Simulation summary

Task: estimate the r2SCAN result for an O atom (neighbours Ga at 1.92 Å (which has 4 O), In at 2.19 Å (6 O), In at 2.21 Å (5 O), In at 2.43 Å (6 O); 2.69 Å from the defect) at an O vacancy (charge +2; the missing O was bonded to 3 In and 1 Zn; nearest metals In at 2.2 Å, Zn at 2.4 Å, In at 2.4 Å, In at 2.5 Å and Zn at 2.8 Å) in amorphous In-Ga-Zn oxide (In:Ga:Zn = 2:1:3) (remark: such values missed their lab check; a learned potential made the glass).
Answer: NQCC C_Q for ¹⁷O -3.52 MHz and asymmetry parameter η of the electric field gradient tensor 0.74

Task: estimate the PBEsol result for Ti diffusion along the coincidence interface of Rh(111) with Ti-terminated TiN(111) (16:13 coincidence cell, rotation angle 13.9°, TiN strained by -0.4% and -0.4%) (remark: the same calculation in r2SCAN missed its lab check; an idealized interface; metastable, as the host can rebuild around the defect).
Answer: energy of substitutional Ti paired with an Rh-site vacancy, relative to the lowest-energy Ti state there 1.53 eV

Task: estimate the rev-vdW-DF2 result for solid Mn(C4H11NO)(acac)2 (C4H11NO has SMILES CN(C)CCO) (molecular crystal, space group P-1, 2 formula units per primitive cell) (remark: this method missed its lab check on differences between like compounds; probably too high, as the crystal has no thermal expansion or disorder).
Answer: entropy of sublimation at 298 K and 1 bar 273 J/(mol K)

Task: estimate the r2SCAN on HSE06 geometries result for chromium substituting for hafnium in Hf1 O4 Zr1 (Pc) (polar orthorhombic phase, Hf and Zr in alternate (001) planes, charge +1, spin 1/2, about C1 symmetry, nucleus: Zr with 7 O at 2.03 to 2.30 Å, 3.33 Å from the atom with the most spin) (remark: not checked against measurements; may be spin-contaminated).
Answer: e²qQ/h (⁹¹Zr) -30.7 MHz

Task: estimate the rev-vdW-DF2 result for the reaction W((CH3)3CN)2(N(CH3)2)2(g) + 2 (CH3)2NNH2(g) → W(s) + 4 HN(CH3)2(g) + 3 CH3NCH2(g) + CH3CN(g) (remark: this method missed its lab check, putting depositions too far uphill).
Answer: ZPE-uncorrected reaction energy (electronic energies only) 3.40 eV, reaction Gibbs energy at 200 °C with all gaseous species at partial pressures of 1 bar -0.95 eV, reaction Gibbs energy at 300 °C with all gaseous species at partial pressures of 1 bar -1.77 eV and reaction Gibbs energy at 400 °C with all gaseous species at partial pressures of 1 bar -2.59 eV

Task: estimate the HSE06 on r2SCAN+rVV10 geometries result for HfO2 in the tetragonal P42/nmc structure with Gd replacing 12.5% of the cations and F replacing 6.25% of the anions (stress-free, Hf28Gd4O60F4 SQS supercell, one configuration) (remark: the same calculation in r2SCAN+rVV10 missed its lab check; the tetragonal cell is distorted, and is tetragonal only on average).
Answer: energy relative to the polar o-phase (Pca2_1) 29.1 meV per formula unit

Task: estimate the PBEsol result for a 3-atom Sn cluster on bare TiC(100) (lowest form found, unreacted with the surface) (remark: the same calculation in r2SCAN+rVV10 missed its lab check; the program warned about an electronic state).
Answer: binding energy per atom relative to free atoms (positive = bound) 3.87 eV

Q: What does DD-PBE0 on HSE06 geometries give for beryllium substituting for silicon neighboring magnesium substituting for silicon in 4H-SiC (4H polytype, charge 0, spin 1, on the hexagonal site of Si and the hexagonal site of Si, about C1 symmetry, nucleus: C with 3 Si at 1.85 to 1.87 Å and 1 Mg at 2.13 Å, with the most spin, mean of 2 alike) (remark: may be spin-contaminated)?
A: The carbon-13 contact hyperfine coupling is 15.9 MHz, the b(¹³C) (where A∥ = a + 2b) is 20.5 MHz and the integrated spin magnetization in the atom's Voronoi volume is 0.437 electrons.

Q: What does rev-vdW-DF2//r2SCAN+rVV10 give for the etch step (*Ge)GeHF2 + H2O(g) → *GeH + GeHF2(OH)(g) (H2O breaking the last Ge-Ge back bond) on H-terminated Ge(111) (one H per surface Ge atom) (1.25 nm² slab model) (remark: r2SCAN+rVV10 missed its lab check on barriers)?
A: The activation barrier relative to the adsorbed reactants is 1.72 eV, the barrier height relative to the separated reactants is 1.46 eV, the energy barrier for the back reaction from the adsorbed product complex is 1.29 eV and the maximum energy increase from any state to any later state along the reaction path, counting desorption is 1.72 eV.

Task: estimate the PBEsol with a finer k-mesh on r2SCAN+rVV10 geometries result for a shorted capacitor of wurtzite Al0.67Sc0.33N (0001) between Mo(110) electrodes (8 cation planes thick, ordered alloy with zigzag chains of the rarer cation, bcc Mo strained to fit the film, single domain, with Ti in place of the metal of the electrode's first plane at its top interface, polarized away from the top interface) (remark: the same calculation in HSE06 missed its lab check).
Answer: EC − EF at the interface that the polarisation points away from 0.36 eV, φBn at the interface where P points from the film into the electrode 1.21 eV, Φp (P pointing away from the interface) 2.52 eV and hole injection barrier at the electrode to which the polarization points 1.67 eV

Q: What does RPBE-D3//r2SCAN+rVV10 give for B2H6 adsorbed on fluorinated rutile SnO2(110), with 4.7 terminal F and 4.7 bridging F per nm² (coverage 0.78 per nm², intact) (remark: not checked against measurements; depends on the slab's thickness; at best metastable, as a reacted form is lower in r2SCAN+rVV10)?
A: The E_ads (negative for stable adsorption) is -0.24 eV.

Q: What does ωB97X-D3(BJ) give for the prereaction complex for the ligand exchange MoHCl3(g) + SiH4(g) → MoH2Cl2(g) + SiH3Cl(g) (triplet multiplicity)?
A: The Si–Cl separation for the bond created by the reaction is 3.46 angstrom and the bond order (Mayer) of the Si–Cl bond formed on going from reactants to products is 0.00.

Q: What does PBEsol on r2SCAN geometries give for an extra Ti atom in organosilicate glass (SiCOH) with one methyl group to each Si (mean over the most stable site of each cell) (remark: not checked against measurements; the glass is a bond-switching model)?
A: The ε(+2/+1) − Ev is 1.82 eV.

Q: What does LAK ΔSCF on r2SCAN geometries give for a Zn atom (neighbours O at 1.93, 1.95 and 1.97 Å; H at 1.69 Å; nearest metal Zn at 2.63 Å; 1.69 Å from the defect) at interstitial H (charge -1; as H on metal; nearest metals Zn at 1.7 Å, Zn at 2.0 Å, Zn at 2.4 Å, Zn at 2.5 Å and Zn at 2.9 Å) in amorphous ternary oxide containing gallium and zinc in a mole ratio of 1 to 5 (remark: not checked against measurements; a learned potential made the glass; usually not the lowest form at this charge; without the cell's charged background, about 0.2 eV higher per unit of positive charge)?
A: The ΔEB(Zn 2p) with respect to the pristine-film Zn average is -0.21 eV.

Task: estimate the HSE06+D3(BJ) result for interstitial H near the interface of amorphous Al2O3 on SnO(001) (0.2 Å into SnO from interface 1, bonded to 1 O in charge state +1 and to 1 Sn in charge state -1) (remark: one site in one model; this method missed its lab check).
Answer: isotropic HFCC (119Sn) of the atom with the largest spin population, charge state 0 -10193.9 MHz

Q: What does CCSD(T)//ωB97X-D3(BJ) give for the protolytic elimination of H2 from SiH2I2 + PH3 to form PH2SiHI2 in the gas phase?
A: The ΔrH(298 K) is -13.5 kJ/mol.

Q: What does HSE06 on r2SCAN geometries give for an O atom (bonded to 4 In; 1.92 Å from the defect) at an O vacancy (charge +2; the missing O was bonded to 3 In and 1 Zn; nearest metals In at 2.0 Å, Zn at 2.2 Å, In at 2.4 Å, In at 2.5 Å and In at 3.5 Å) in amorphous ternary oxide containing indium and zinc in a mole ratio of 1 to 1 (remark: such values missed their lab check; a learned potential made the glass)?
A: The NQCC C_Q for ¹⁷O is -2.96 MHz.

Q: What does DD-RSH-CAM give for indium substituting for germanium in Ge4 S1 Se3 (P-1) (ordered alloy, 2i site coordinated by 1 S and 2 Se, mean distance 2.53 Å) (remark: a charge may not be stable; this method missed its lab check)?
A: The ε(+1/0) − Ev is 0.37 eV, the Ec − ε(+1/0) is 1.04 eV, the ε(0/−1) − Ev is 0.50 eV and the Ec − ε(0/−1) is 0.91 eV.

Q: What does PBEsol on rescaled r2SCAN geometries give for O at a vacancy trap on the Nb sublattice of N1 Nb2 (P-31m) (O coordinated by 5 Nb and 2 N, vacancy formation energy included, O referenced to O2 gas and removed Nb to elemental Nb) (remark: not checked against measurements)?
A: The solution energy E_sol excluding zero-point energy is -0.61 eV and the energy of solution corrected for zero-point vibrations using r2SCAN frequencies is -0.58 eV.

Q: What does B3LYP-D4/C-PCM give for the third transition state in the aqueous cleavage of the Si-C bond of SiF3-C2H5 (a cluster model of a low-k film, as made or after a plasma) by HF2⁻ (3 further explicit waters, etchant at 1 mol/L, associative path; at this point: Si-C breaks and H transfer)?
A: The internuclear distance of the scissile Si–C bond to the leaving group is 2.195 angstrom and the abs(ν_imag) is 1277 cm-1.

Q: What does a mean-field microkinetic model on RPBE//rev-vdW-DF2 (worse than guessing on published processes) give for thermal ALD of Rh on Rh(100) from Rh(CH2CHCHCH2)Cp, then H2O (doses: 10 Pa for 2 s then 100 Pa for 10 s, with 5 s purges) (remark: this model missed its lab check; the precursor already loosens a ligand as it lands; the model has no sink for the precursor's carbon, so any that stays limits growth; no sign that the precursor is stable; saturation is unsure, as dense layers rebuild the surface)?
A: The high-temperature end of the ALD window for a scan from 50 to 400 °C is 400 °C.

Task: estimate the HSE06 result for a Si dangling bond (backed by two Si and one O) with added Cl near the interface of HfO2/SiO2 on Si(001) (0.5 Å into the Si from interface 4, the lower (001) face of Si against SiO2) (remark: one site in one model; the site was built around H, so may be tight; a lower structure may be missing; not checked against measurements).
Answer: ΔE_pass (molecular Cl2 reference, EF at Si midgap, negative if exothermic) -3.04 eV and defect passivation energy with HCl as the reactant and 1/2 H2 as the byproduct (Fermi energy at the center of the silicon bandgap, negative if exothermic) -2.06 eV

Task: estimate the HISS result for substitutional platinum in C (Fd-3m) (total spin moment of 3 μB in the -1 charge state and 2 μB in the -2 charge state) (remark: such values missed their lab check).
Answer: emission linewidth at 0 K for hole capture by the -2 charge state 0.18 eV

Q: What does r2SCAN give for R3m InGaZnO4 with Pb substituted for 6.25% of the Ga atoms (7.7×10²⁰ cm⁻³) (layered Ga/Zn ordering, periodically repeated neutral impurities, r2SCAN lattice of the pure host crystal, spin-orbit coupling not included) (remark: not checked against measurements; its carriers are neither clearly free nor bound)?
A: The calculated mean energy of the majority-spin Pb s level in the gap above the valence band edge is 1.39 eV, the calculated lower edge of the majority-spin Pb s in-gap level relative to the valence band maximum is 1.32 eV, the calculated top of the majority-spin-channel Pb s defect band in the gap, referenced to the VBM is 1.44 eV, the filling of the majority-spin Pb s level in the gap is 96 % and the Pb-projected weight of the majority-spin Pb s level within the bandgap is 32 %.

Task: estimate the r2SCAN molecular dynamics result for the recoil ejection of HfCl3 from the surface of HfO2(-111) (monoclinic), bare then modified, O ⟶ 2 Cl at 5.3 nm⁻² (HfCl3 with 3 Hf-Cl bonds to the surface given a translational kick straight out along the normal, its Hf starting 1.59 Å under the highest atom, in a 1.31 nm² cell at 0 K) (remark: not checked against measurements; may be off, as the trajectory didn't conserve energy well).
Answer: kinetic energy left in the outward centre-of-mass motion of HfCl4 once free of the surface, estimated for a recoil of 1.694 eV 0.05 eV

Task: estimate the TASK on r2SCAN+rVV10 geometries result for a hexagonal wurtzite Al0.86Sc0.14N(0001) slab between the Ta-terminated (111) surfaces of two TaN electrodes shorted together (thickness = 8 cation planes, lower-concentration cation in ordered zigzag chains, misfit strain applied to the rock-salt TaN electrodes, abrupt interfaces and a single domain assumed) (remark: not checked against measurements; an electrode reconstructed).
Answer: E⊥ in the film (normal to the film plane, negative if opposing P) 1.0 MV/cm

Q: What does binary-encounter-Bethe (BEB) theory on G0W0 levels//ωB97X-D3(BJ) give for gaseous Si(OMe)3 (name: trimethoxosilicon) (remark: not checked against measurements)?
A: The incident electron energy at maximum ionization cross section is 80 eV.

Q: What does r2SCAN give for rhodium substituting for gallium in zincblende GaP (in the q = +2 charge state)?
A: The 4-atom average of the P net atomic charge (Bader) at 2.3 Å from the defect center is -0.50 e, the 3-atom average of the Ga net atomic charge (Bader) at 3.8 Å from the defect center is 0.78 e and the 9-atom average of the Ga net atomic charge (Bader) at 3.9 Å from the defect center is 0.78 e.

Task: estimate the r2SCAN result for sodium substituting for tin neighboring an oxygen-site vacancy in romarchite (SnO) (in the q = +1 charge state).
Answer: 2-atom average of the Sn net atomic charge (Bader) at 3.9 Å from the defect center 1.31 e, 2-atom average of the O net atomic charge (Bader) at 4.1 Å from the defect center -1.31 e, 3-atom average of the Sn net atomic charge (Bader) at 4.7 Å from the defect center 1.31 e, Bader charge on a single O atom at 4.9 Å from the defect centre -1.32 e, Bader charge on a single Sn atom at 5.4 Å from the defect centre 1.32 e and Bader charge on a single Sn atom at 5.5 Å from the defect centre 1.31 e

Q: What does r2SCAN ΔSCF give for chlorine substituting for sulfur neighboring tantalum substituting for tungsten in tungstenite (WS2) (P6_3/mmc) (2H polytype, at the measured lattice, charge 0, atom: Cl with 2 W at 2.47 Å, 1 Ta at 2.50 Å and 4 S at 3.14 to 3.17 Å, part of the defect) (remark: such values missed their lab check, which had only other elements)?
A: The Cl 2p core-level shift with respect to Cl_S in the +1 charge state is -0.58 eV, the initial-state Cl 2p binding-energy shift with respect to the Cl_S defect with charge +1 is -0.65 eV and the final-state contribution to the Cl 2p core-level shift relative to Cl on the S site in charge state +1 is 0.07 eV.

Task: estimate the r2SCAN+rVV10 with HSE06 band edges result for a platinum interstitial defect in rhombohedral Bi2Se3 (remark: a lower state may be missing; this method missed its lab check on levels).
Answer: zero-phonon line energy E_ZPL for capture of a hole by the defect with charge +1 0.46 eV and lattice relaxation energy for hole capture by the +1 charge state 0.49 eV

Q: What does ωB97M-V//r2SCAN+rVV10 give for the reaction ZrH2* + 2 F* → ZrH2F2(g) at the added Zr atom (originally bonded to 6 F) on β-ZrF4(100) with one added ZrF4 unit (1.54 nm² cell) (remark: not checked against measurements)?
A: The energy to desorb the etch product is 2.39 eV.